Calculated properties

1. Cu1 O8 P2 Sr1 Zn1 (P-1): DFT (r2SCAN) electron effective mass 28.00 m₀
2. Ba1 Ca6 O17 V4 (R-3m): DFT (r2SCAN) electron effective mass 38.00 m₀
3. niobium oxytrifluoride (Aem2): r2SCAN+rVV10 electron effective mass 0.84 m₀
4. Cu1 Sc1 Se2 (P2/m): DFT (r2SCAN) electron effective mass 0.47 m₀
5. F1 I6 Na4 Ni1 (Cm): r2SCAN+U+rVV10 electron effective mass 37.00 m₀
6. silicon (P2221): DFT (r2SCAN) electron effective mass 0.33 m₀ [experiment: Si (phase not stated): electron mass = 0.19 m_e (lowest value of the anisotropic mass)]
7. C1 Ge1 Na1 O7 P1 (P21/m): DFT (r2SCAN) electron effective mass 0.71 m₀
8. TlPb2NpBr8 (P2/m): r2SCAN+rVV10 electron effective mass 20.00 m₀
9. Au1 In1 S2 (Pccm): r2SCAN+rVV10 electron effective mass 0.33 m₀
10. PrCd3P3 (P63/mmc): DFT (r2SCAN) electron effective mass 0.56 m₀
11. NH4OCN (P4/nmm): r2SCAN+rVV10 electron effective mass 0.60 m₀
12. AgBO2 (C2/m): DFT (r2SCAN) electron effective mass 0.72 m₀
13. Ho1 Sc2 Se6 Tl3 (C2/m): r2SCAN+rVV10 electron effective mass 1.10 m₀
14. O14 Tl3 V5 (P31m): DFT (r2SCAN) electron effective mass 2.20 m₀
15. Ca1 O5 V3 (P21/m): r2SCAN+U electron effective mass 2.60 m₀
16. Cr1 Mn1 O8 P2 (P1): r2SCAN+U electron effective mass 3.20 m₀
17. Ge1 Li1 Ni1 Y1 (F-43m): DFT (r2SCAN) electron effective mass 0.67 m₀
18. C3 N6 Pr2 (C2/m): DFT (r2SCAN) electron effective mass 0.80 m₀
19. Cs2PtBr4 (P4/mmm): r2SCAN+rVV10 electron effective mass 0.87 m₀
20. CuC2S2O6F6 (P-1): r2SCAN+rVV10 electron effective mass 46.00 m₀
21. Ag2 Am1 Br8 (C2/m): r2SCAN+rVV10 electron effective mass 8.70 m₀
22. K2SnTe3O12 (R-3m): DFT (r2SCAN) electron effective mass 0.33 m₀
23. C12H13FO4 (P21): r2SCAN+rVV10 electron effective mass 7.40 m₀
24. gold(I) fluoride (I41/amd): DFT (r2SCAN) electron effective mass 1.50 m₀
25. Cr3 K1 O5 (C2/m): r2SCAN+U electron effective mass 5.40 m₀
26. Be1 Cd1 S2 (Pna21): DFT (r2SCAN) electron effective mass 0.31 m₀
27. As1 Ca2 Cl3 Sr1 (P4/mmm): r2SCAN+rVV10 electron effective mass 0.55 m₀
28. As2 Rb3 Sc1 (Ibam): r2SCAN+rVV10 electron effective mass 0.45 m₀
29. KY(CO3)2 (C2/c): DFT (r2SCAN) electron effective mass 1.30 m₀
30. Br6 Cd1 Fe2 I2 (P-3): r2SCAN+U+rVV10 electron effective mass 25.00 m₀
31. strontium triarsenide (C2/m): r2SCAN+rVV10 electron effective mass 0.32 m₀
32. Ba1 O4 Tc1 (I41/a): DFT (r2SCAN) electron effective mass 2.40 m₀